formula, symmetry, system, method, remark, result
Na4SnSe4 (sodium tin selenide), "P-421c, no. 114", "(1 0 1)-oriented surface, slab thickness = 10.8 Å", LDA, -, electron affinity (EA) 3.04 eV
ordered BeSn0.5Si0.5As2, "I-4, no. 82", -, GAM, doubtful: it includes the strain energy of another functional's geometry, ΔEf 0.14 eV per atom
Sn3P4 (tin phosphide), "R-3m, no. 166", "(11-20)-oriented surface, slab thickness = 10.2 Å", r²SCAN, -, density of electronic states g(E) within roughly 0.2 eV on either side of the Fermi level 0.235 states/eV per atom
FePdNi4 intermetallic, "C2/m, no. 12", -, LDA, -, calculated band gap Eg 0.00 eV
Pd2AuBi intermetallic, "Fm-3m, no. 225", "(1 1 0)-oriented surface, slab thickness = 9.3 Å", r²SCAN, -, work function φ 4.62 eV
YRuO4 (yttrium ruthenium oxide), "P21/c, no. 14", "(0 0 1)-oriented surface, slab thickness = 7.2 Å", HISS+SOC, doubtful: it includes the strain energy of another functional's geometry, surface energy per unit area 1.21 J/m^2
ordered GeSe0.5Te0.5, "R3m, no. 160", "(11-20)-oriented surface, slab thickness = 4.1 Å", PBEsol, -, calculated Eg (direct) 0.677 eV
Y8GeP3Te4, R-3m, "Br substituting for Te (site 1 of 2), 1 in 8", HSE06, -, substitutional energy 0.58 eV